Computed values

Compound; Case; Method; Remark; Valence band maximum below the vacuum level [eV]
Cd₂PCl; two-dimensional structure, two layers, parallel, Cd over a hollow; HSE06; doubtful; 4.82
ScSbSeTe2; sheet, two layers, turned 180°, Se over a deeper Te; LDA; doubtful; 5.85
HfSTe; sheet, two layers, parallel, S over Hf; r²SCAN; -; 5.47
ordered In₀.₅Ga₀.₅Se₀.₅Te₀.₅; two-dimensional structure, two layers, turned 180°, Te over In; optB88-vdW; doubtful; 5.89
ordered In₀.₅Ga₀.₅S; two-dimensional structure, two layers, parallel, S over a hollow; PBE+D3; doubtful; 6.31
indium monosulfide; two-dimensional structure, two layers, parallel, S over S; optB88-vdW; -; 6.51
SnSSe; two-dimensional structure, two layers, turned 180°, Se over Se; r2SCAN+D3(BJ); doubtful; 6.64
ordered In₀.₅Ga₀.₅S₀.₅Se₀.₅; two-dimensional structure, two layers, parallel, S over Se; HSE06@PBE; doubtful; 5.81
zirconium disulfide; two-dimensional structure, two layers, parallel, S over S; PBE+D3(BJ); -; 6.39
Bi₂Se₂Te; two-dimensional structure, two layers, turned 180°, Se over Bi; PBE+rVV10L; -; 5.53
GeScSbSe₄; two-dimensional structure, two layers, parallel, Se over Se; LDA; -; 5.17
gallium selenide; two-dimensional structure; PBEsol+D3(BJ); -; 5.81
ordered GaTe₀.₅Se₀.₅; two-dimensional structure, two layers, parallel, Se over a hollow; PBE+D3(BJ); doubtful; 4.81
cadmium chloride; two-dimensional structure, two layers, parallel, Cl over Cd; LDA; -; 7.99
GeSb2Te4; sheet, two layers, turned 180°, Te over Sb; PBE; doubtful; 4.19
GeBiSbTe₄; two-dimensional structure, two layers, turned 180°, Te over Te; LDA; doubtful; 5.44
tungsten dioxide; two-dimensional structure, two layers, turned 180°, O over a hollow; rev-vdW-DF2; -; 6.46
hafnium diselenide; two-dimensional structure; LDA; -; 5.56
molybdenum disulfide; two-dimensional structure, two layers, parallel, S over a hollow; r2SCAN+rVV10; doubtful; 5.54
Cd₂AsI; two-dimensional structure, two layers, turned 180°, I over As; rSCAN; -; 4.40
BiSbSeTe₂; two-dimensional structure, two layers, turned 180°, Te over Se; HSE06@PBE; doubtful; 5.57
Zn2AsBr; sheet, two layers, parallel, Br over As; PBE+D3; doubtful; 4.09
Al2SeS; sheet, two layers, turned 180°, Se over S; HSEsol; doubtful; 6.49
Sb₂Se₂Te; two-dimensional structure, two layers, turned 180°, Se over Se; r2SCAN+D3(BJ); -; 5.49